Computed values

formula	symmetry	method	result
cubic Rb4CdNp3O12	Im-3m, No. 229	DFT (r2SCAN)	effective mass of electrons 2.80 mₑ
monoclinic ZnInTiF6	C2/c, No. 15	r²SCAN+U	energy above the convex hull 56 meV per atom; mass per unit volume 3.81 g/cc
rhombohedral CsTlIBr	R3m, No. 160	r²SCAN+rVV10	volume per atom 44.5 A^3/atom
trigonal BaSr2S3	P-3m1, No. 164	r²SCAN+rVV10	⟨q_Bader⟩(Ba) 1.45 e; ⟨q_Bader⟩(Sr) 1.53 e; ⟨q_Bader⟩(S) -1.50 e
tetragonal Ba5In2Sb	I4/mcm, No. 140	DFT (r2SCAN)	DOS at the Fermi level (SOC included) 0.53 per eV per atom
orthorhombic Cs2NaGeSb2	Ibam, No. 72	r²SCAN+rVV10	unscreened Drude plasma energy 1.74 eV; minimum unscreened ħω_p over polarizations 0.32 eV; energy of the lowest-lying plasmon 0.77 eV; interband absorption onset energy 1.32 eV; above-plasmon transparency window width 0.55 eV; percentage of solar radiation absorbed by an opaque slab 66 %
tetragonal Ni3CuAl4	P4/mmm, No. 123	DFT (r2SCAN)	CIELAB lightness L* 77; CIE a* -9; CIELAB b* (+ yellow, − blue) -2; chroma (C*ab) 9
orthorhombic Mn6OF11	Amm2, No. 38	r²SCAN+U	E_f -2.83 eV/atom
monoclinic Ag7TeSe3	Cm, No. 8	DFT (r2SCAN)	DOS at the Fermi level (SOC included) 0.51 per eV per atom
orthorhombic AgScTe2O8	Cmmm, No. 65	DFT (r2SCAN)	modulus of rigidity (G) 54.4 GPa; tensile modulus 145 GPa; Poisson's coefficient ν 0.34; mass per unit volume 5.89 g/cc; K 136 GPa; A^U 4.5
tetragonal V5MoRu4	P4/mmm, No. 123	DFT (r2SCAN)	E_f -0.30 eV/atom
rhombohedral Y2SnP	R-3m, No. 166	r²SCAN+rVV10	4d orbital population per Y atom (occupied states) 2.0; 5s orbital population per Sn atom (occupied states) 1.5; normalized first moment of the occupied Sn 5s projected density of states about EF -7.19 eV; 5p orbital population per Sn atom (occupied states) 2.9; normalized first moment of the occupied Sn 5p projected density of states about EF -1.79 eV; 3p orbital population per P atom (occupied states) 3.9
orthorhombic Ti5VN3	Cmmm, No. 65	DFT (r2SCAN)	Vzz at the V nucleus 2.56 ×10²¹ V/m²; EFG asymmetry parameter η at the V site 0.32; absolute value of the nuclear quadrupole coupling constant of vanadium 3.22 MHz; highest V NQR frequency 0.683 MHz
triclinic C8H9FN6O	P-1, No. 2	r²SCAN+rVV10	average volume of carbon atoms by Bader partitioning 7.6 Å^3; average volume of hydrogen atoms by Bader partitioning 4.3 Å^3; average volume of oxygen atoms by Bader partitioning 18.5 Å^3; average volume of nitrogen atoms by Bader partitioning 15.0 Å^3; average volume of fluorine atoms by Bader partitioning 14.9 Å^3
Hf4Ru12C3	P4/mmm	DFT (r2SCAN)	Ru–C nearest-neighbor distance 1.94 Å; shortest Ru–Ru distance 2.74 Å; Hf–Ru nearest-neighbor distance 2.75 Å
HfPd2Zn2	C2/c	DFT (r2SCAN)	Drude plasma energy ħΩ_p 3.15 eV; Fermi velocity vF (rms) 4.11 ×10⁵ m/s; ρ0 × λ 22.0 ×10⁻¹⁶ Ω m²; plasma frequency along the direction where it is lowest 2.81 eV; largest principal value of ωp 3.36 eV; ρλ along the most favorable axis 19.6 ×10⁻¹⁶ Ω m²
LiCa2NSe	P4/mmm	DFT (r2SCAN)	effective mass of electrons 0.42 mₑ
trigonal Sr3MgV2O9	P-3m1, No. 164	r²SCAN shifted to the HSE06 gap	computed blueshift of the absorption onset from the bandgap 0.29 eV; direct absorption onset at α = 10 μm⁻¹ 2.94 eV; α_direct at λ = 589 nm 0.00 per μm; ideal solar cell efficiency for a 0.5 μm thick absorber with direct absorption only 5.6 %
tetragonal SrMg2RhGa	P4/mmm, No. 123	DFT (r2SCAN)	absolute value of the nuclear quadrupole coupling constant of magnesium 17.9 MHz; highest Mg NQR frequency 5.29 MHz; Vzz at the Rh nucleus -5.06 ×10²¹ V/m²; EFG asymmetry parameter η at the Rh site 0.00; Vzz at the Ga nucleus -18.0 ×10²¹ V/m²; EFG asymmetry parameter η at the Ga site 0.00
tetragonal MgWRh6	P4/mmm, No. 123	DFT (r2SCAN)	absorptive part of the interband relative permittivity at 3 eV 24; absorptive part of the interband relative permittivity at 5 eV 5.8
monoclinic Ru4H3BC12O12	Cm, No. 8	r²SCAN+rVV10	effective mass of electrons 11.00 mₑ
Fe5Zn2B2	Cmce	DFT (r2SCAN)	DOS at the Fermi level 0.47 per eV per atom
triclinic Ca2ZnF8	P-1, No. 2	DFT (r2SCAN)	Zn–F nearest-neighbor distance 1.91 Å; shortest F–F distance 1.99 Å; Ca–F nearest-neighbor distance 2.25 Å
hexagonal Ca7Cu3	P63mc, No. 186	DFT (r2SCAN)	Vzz at the Cu nucleus 2.34 ×10²¹ V/m²; EFG asymmetry parameter η at the Cu site 0.40; absolute value of the nuclear quadrupole coupling constant of copper 12.4 MHz; highest Cu NQR frequency 6.37 MHz
AgGa6	P4/mmm	DFT (r2SCAN)	volume per atom 18.2 A^3/atom
hexagonal SrZn6Ga4	P-6m2, No. 187	DFT (r2SCAN)	Zn–Ga nearest-neighbor distance 2.57 Å; Sr–Ga nearest-neighbor distance 3.31 Å
orthorhombic K3Sn5Cl3F10	Cmcm, No. 63	r²SCAN+rVV10	c-axis hole mass mh,c 1.6 mₑ; a-axis hole effective mass 4.3 mₑ
Ta5Ru6Sn	P2/m	DFT (r2SCAN)	absorptive part of the interband relative permittivity at 3 eV 28; absorptive part of the interband relative permittivity at 5 eV 15
cubic Cu3ZnNi4O12	Im-3, No. 204	r²SCAN+U	CIELAB lightness L* 61; CIE a* 7; CIELAB b* (+ yellow, − blue) -5; chroma (C*ab) 9
tetragonal Rh2CrGe	I4/mmm, No. 139	DFT (r2SCAN)	4p orbital population per Ge atom (occupied states) 2.8; normalized first moment of the occupied Ge 4p projected density of states about EF -4.57 eV
monoclinic NaCa2CrCl8	P2/m, No. 10	r²SCAN+U+rVV10	Cr–Cl nearest-neighbor distance 2.36 Å; Na–Cl nearest-neighbor distance 2.62 Å; Ca–Cl nearest-neighbor distance 2.65 Å
orthorhombic Cs(HF)(H2PO4)	Pbca, No. 61	DFT (r2SCAN)	Vzz at the F nucleus 14.7 ×10²¹ V/m²; EFG asymmetry parameter η at the F site 0.03